DFT results

Q: What does GW (G0W0 from PBE) give for HfSnS₂Se₂ [P3m1, no. 156] (-2.25% uniaxial strain along [11-20])?
A: The calculated band gap is 1.18 eV.

Task: estimate the PBEsol result for Ti₂Ni [I4/mcm, no. 140].
Answer: calculated band gap 0.00 eV